Within DFT (r2SCAN), Cu4FeGe2S7 (space group C2) is found to have an electron band mass of 7.20 m0. CoPO4 (space group Pca21) was studied in r²SCAN+U, where its electron band mass equals 10.00 m0.